Simulation summary

HSE06 hybrid DFT run on rhombohedral BaPdCuGa (R3m), +1.5% biaxial strain in the (0001) plane finished: volume = 24.3 Å³ per atom
r2SCAN meta-GGA run on trigonal GeSiC (P3m1), -2% uniaxial strain along [0001] finished: volume = 13.9 Å³ per atom
rev-vdW-DF2 run on trigonal HfTiSe₂Te₂ (P3m1) finished: volume = 26.5 Å³ per atom
DFT (PBEsol) run on cubic ordered PdAl₀.₅In₁.₅ (Pn3̄m) finished: volume = 20.4 Å³ per atom